Calculated properties

crystal  space group  theory  remark  bulk modulus B [GPa]
Zr4SnSiGe2  Cm, No. 8  PET-OMat-S (machine-learned potential)  -  116
Mg3Zr2  R-3m  HSE06  -  55
LaAgInGa  F-43m, No. 216  MACE-MPA-0 (machine-learned potential)  -  57
Cs4CrSe3S  Cm  PET-OMat-S (machine-learned potential)  -  12
Hf3V2S10  C2/m, No. 12  rVV10  -  40
CaSn4O9  C2  MACE-MPA-0 (machine-learned potential)  -  82
Zr5Fe4Rh  P4/mmm, No. 123  PBEsol  -  170
WRhPt3Ni  Cmcm, No. 63  PBEsol  -  288
Ba6Mg5Ag  Cmmm  PBEsol  -  19
VNi3  P63/mmc, No. 194  r2SCAN  -  240
La4Ag2O  I4/mmm  MACE-MPA-0 (machine-learned potential)  -  53
Ba2SrCl6  Immm, No. 71  PET-OMat-S (machine-learned potential)  -  30
La8Bi2As3PTe2  C2/m, No. 12  PBEsol  -  65
FrAgSnCl4F2  C2, No. 5  r2SCAN  -  12
Mo4S2TeSe5  Pm, No. 6  rVV10  -  49
Ba3RaTe4  Pm-3m, No. 221  PBEsol  -  32
Ta5Rh4Pd  P4/mmm, No. 123  PBEsol  -  252
LaRu2Si2N  I4/mmm  PBEsol  -  183
MgLaAgIn  F-43m  PBEsol  -  60
Sr2PtI  P21/m, No. 11  MACE-MPA-0 (machine-learned potential)  -  27
AgSbSe3  C2/m  PET-OMat-S (machine-learned potential)  -  30
Ti5TaCo6  Cmmm, No. 65  MACE-MPA-0 (machine-learned potential)  -  166
Ti5NbZn6  Immm, No. 71  r2SCAN  doubtful  122
ordered MgSe0.5S0.5  P-4m2, No. 115  WC  -  53